Formula  Symmetry  System  Functional  Computed band gap [eV]
NiCu2Al  F-43m  under 1.5 GPa pressure  GGA-PBE  0.0